Simulation summary

Within DFT (r2SCAN), MnTe (Cmc2_1) (+1.5% [010] uniaxial strain) is found to have a mean electron effective mass of 0.75 electron masses. Cu2NiSn (Pm) was studied in LDA (VWN), where its density of states within about 0.2 eV of the Fermi level equals 0.434 states/eV per atom. Ta3MoS6 (R3) was studied in DFT-PBEsol, where its volume equals 17.2 Å³ per atom. SrIn2SbP (P63mc) (+1.5% uniaxial strain along [0001], other dimensions held) was studied in RPBE, where its calculated smallest direct gap equals 0.300 eV. Within PET-OMat-S (machine-learned potential), In2B3N3P2 (Cm) (at 5 gigapascals) is found to have a volume of 11.5 Å³ per atom. TiNiGeSi (Pm) was studied in PET-OMat-S (machine-learned potential), where its lowest optical phonon at the zone centre (negative if imaginary) equals 83.69 cm⁻¹. KNaFeF4 (I4mm) (at 9 gigapascals) was studied in PBE0, where its largest spin moment on one atom equals 3.378 μB. Ga3P2Sb (P3m1) was studied in PBE+D3(BJ) (remark: doubtful: the k-mesh, or the interpolation on it, may be too coarse), where its longitudinal speed of sound in a polycrystal equals 4.834 km/s, its transverse speed of sound in a polycrystal equals 2.525 km/s and its elastic Debye temperature equals 294.8 K. Within revPBE, Sc2Ru3Cu3C2 (Pmmm) is found to have a calculated band gap of 0.00 eV. Within HSEsol, NaBiHf2O6 (R3) (at 4 gigapascals) is found to have a calculated band gap of 4.09 eV. Within DFT-PBE, ordered Sc0.8Ga0.2N (C2/m) is found to have a volume of 11.2 Å³ per atom. Within DFT-PBEsol, Nb3VC2N2 (P3m1) is found to have a formation energy of -0.78 eV per atom.